Ni₅Al₃ in Cmmm, orthorhombic, (010) biaxial strain, ε = +3% / r²SCAN / near-Fermi-level density of states (DOS, window half-width ≈ 0.2 eV): 0.445 states/eV per atom / strain energy per atom: 14.25 meV/atom / mean biaxial stress (tension positive): 6.086 GPa
Hf₂TaN₃ in Immm, orthorhombic / HSE03+SOC / near-Fermi-level density of states (DOS, window half-width ≈ 0.2 eV): 0.275 states/eV per atom